ZnInGaO4 [R3m], Y on Zn's site, ordered model, charge +1, no free-carrier scattering, 1e20 defects/cm³, averaged over directions
functional: PBEsol (partly with r2SCAN force constants) + T-matrix and Boltzmann transport
remark: the same calculation in r2SCAN missed its lab check on dopants that give free carriers; the real, disordered material conducts heat much less well
lattice thermal conductivity κL at 300 K in the mass-only approximation for defect scattering: 22.6 W m⁻¹ K⁻¹

am-SiO2 with a surface OH concentration of 4.1 per nm², O atom (in ClHHfO; bonded to H and Hf) of the adsorbed product of the step (O)2HfCl2* + H2O → (O)2HfCl(OH)* + HCl (earlier: HfCl4 binds at O-H and loses Cl as HCl, then the grafted group loses Cl as HCl to another O-H), adsorption density 0.69 nm⁻²
functional: HSE06 ΔSCF on r2SCAN+rVV10 geometries
remark: its lab check passed, but had no case like this; one small patch, and a learned potential made the glass; the surface is metastable, as it has a lower form; the product may have lower forms
O 1s BE (vs. E_vac of the adsorbate-free surface, one-point calibration to experiment): 537.92 eV
O 1s binding energy shift relative to the substrate peak: -0.25 eV